gaseous HfCpCl⁻, doublet, anion of: chloro(cyclopentadienyl)hafnium by ωB97M-V//ωB97X-D3(BJ) -> quartet-state electronic energy with respect to the doublet state 0.52 eV
gaseous W(NtBu)2⁻, doublet, anion of: bis(tert-butylimido)tungsten by PBE0-D3(BJ)//ωB97X-D3(BJ) -> quartet-state electronic energy with respect to the doublet state 0.09 eV
gaseous NiI(NH2)⁺, doublet, rearranged, cation of: amidoiodonickel by ωB97M-V//ωB97X-D3(BJ) (remark: a ground state's spin is unsure) -> quartet-state electronic energy with respect to the doublet state 0.25 eV
gaseous Fe(CO)3(CNMe)⁺, doublet, cation of: tricarbonyl(methyl isocyanide)iron by PBE0-D3(BJ)//ωB97X-D3(BJ) (remark: a ground state's spin is unsure) -> quartet-state electronic energy with respect to the doublet state 0.16 eV
gaseous Ir(NH2)⁻, doublet, anion of: amidoiridium by r2SCAN-D4//ωB97X-D3(BJ) -> quartet-state electronic energy with respect to the doublet state 0.21 eV
gaseous Ta(O)H⁺, doublet, cation of: hydridooxotantalum by ωB97M-V//ωB97X-D3(BJ) (remark: a ground state's spin is unsure) -> quartet-state electronic energy with respect to the doublet state 0.14 eV
gaseous Fe(CO)3(NCMe)⁻, doublet, anion of: (acetonitrile)tricarbonyliron by PBE0-D3(BJ)//ωB97X-D3(BJ) -> quartet-state electronic energy with respect to the doublet state 0.47 eV
gaseous HfCp(NMe2)⁻, doublet, anion of: (cyclopentadienyl)(dimethylamido)hafnium by r2SCAN-D4//ωB97X-D3(BJ) -> quartet-state electronic energy with respect to the doublet state 0.20 eV